First-principles data

Calculations on PbH2 → PbH + H (gas phase) with CCSD(T)//ωB97X-D3(BJ) (remark: not checked against measurements) yield a BDE at 0 K of 2.16 eV. Calculations on ZrCl3(NC4H8) → ZrCl2(NC4H8) + Cl (gas phase) (ligand: pyrrolidino) with r²SCAN-D4//ωB97X-D3(BJ) (remark: not checked against measurements) yield a BDE at 0 K of 5.03 eV. Calculations on the gas-phase dissociation RuF2(CO) → RuF(CO) + F with ωB97M-V//ωB97X-D3(BJ) (remark: not checked against measurements) yield a BDE at 0 K of 4.29 eV. With ωB97M-V//ωB97X-D3(BJ), we obtain for SnCl3(NSi2H6)(g) dissociating to SnCl3(g) and NSi2H6(g) (remark: not checked against measurements) a BDE at 0 K of 3.32 eV. Calculations on the gas-phase dissociation Al(NEtMe)2 → Al(NEtMe) + NEtMe with r²SCAN-D4//ωB97X-D3(BJ) (remark: not checked against measurements) yield a BDE at 0 K of 2.04 eV. With r²SCAN-D4//ωB97X-D3(BJ), we obtain for the gas-phase dissociation GeHEt2 → GeHEt + C2H5 (remark: not checked against measurements) a BDE at 0 K of 1.95 eV. Calculations on the gas-phase dissociation Ti(NH2)(NMe2)2 → Ti(NMe2)2 + NH2 with B2GP-PLYP-D3(BJ)//ωB97X-D3(BJ) (remark: not checked against measurements) yield a BDE at 0 K of 4.13 eV. With ωB97M-V//ωB97X-D3(BJ), we obtain for the gas-phase dissociation PH2(OiPr) → PH(OiPr) + H (remark: not checked against measurements) a BDE at 0 K of 3.27 eV. Calculations on the gas-phase dissociation ZrCl3(OiPr) → ZrCl2(OiPr) + Cl with B2GP-PLYP-D3(BJ)//ωB97X-D3(BJ) (remark: not checked against measurements) yield a BDE at 0 K of 5.06 eV. Calculations on the gas-phase dissociation LuH3 → LuH2 + H with r²SCAN-D4//ωB97X-D3(BJ) (remark: not checked against measurements) yield a BDE at 0 K of 2.96 eV. With ωB97M-V//ωB97X-D3(BJ), we obtain for NHF2 → NF2 + H (gas phase) (remark: not checked against measurements) a BDE at 0 K of 3.09 eV. Calculations on the gas-phase dissociation GeF4(SMe2) → GeF3(SMe2) + F with ωB97M-V//ωB97X-D3(BJ) (remark: not checked against measurements) yield a BDE at 0 K of 5.00 eV.